r2SCAN+rVV10 run on Tl4U3PuSe8 [R-3m] finished: Pu 6d electron count per atom (filled states) = 2.0, Pu 5f electron count per atom (filled states) = 5.4, barycentre of the filled part of the Pu 5f band referenced to the Fermi energy = -1.17 eV, Se 4p electron count per atom (filled states) = 4.4, barycentre of the filled part of the Se 4p band referenced to the Fermi energy = -3.56 eV
r²SCAN run on cubic Ti3CuAl2N [Fd-3m] finished: G-modulus = 126 GPa, modulus of elasticity in tension = 300 GPa, Poisson's ratio σ = 0.19, mass per unit volume = 4.92 g cm⁻³, inverse volume compressibility = 163 GPa, universal anisotropy = 0.00
r²SCAN run on orthorhombic NiC2N4H2 [Pnnm] finished: Ni magnetic moment = 1.60 μB
r2SCAN+rVV10 run on orthorhombic Sr2ZnBiAs [Cmc2_1] finished: Zn–As nearest-neighbor distance = 2.43 Å, Zn–Bi nearest-neighbor distance = 2.70 Å, Sr–As nearest-neighbor distance = 3.18 Å